First-principles data

At the HSE06-D3(BJ)//r2SCAN+rVV10 with a CCSD(T) cluster correction level, the etch step (*O)3SiCl + HF(g) + NH3(g) → (*O)3SiF + HCl(g) + NH3(g) (HF replacing Cl, with NH3 as the proton's relay) on chlorine-covered α-cristobalite SiO₂(101) at 4.9 Cl atoms/nm² (1.63 nm² cell) (remark: not checked against measurements) shows a co-adsorption energy of both molecules before reaction (negative if bound) of -0.82 eV and a reaction energy (from the separated reactants to the separated products) of -0.53 eV. According to RPBE//r2SCAN+rVV10, the etch step (*Si)3SiF + H2O(g) + H2O(g) → (*Si)3Si(OH) + HF(g) + H2O(g) (H2O replacing F, with a second H2O as the proton's relay) on Si(111):F with one F per top Si (1.15 nm² cell) (remark: not checked against measurements) has a co-adsorption energy of both molecules before reaction (negative if bound) of 0.18 eV, a reaction energy (from the separated reactants to the separated products) of 0.33 eV, a reaction energy (from the separated reactants to the adsorbed products, before desorption) of 0.30 eV and a desorption energy of both gaseous products of 0.03 eV.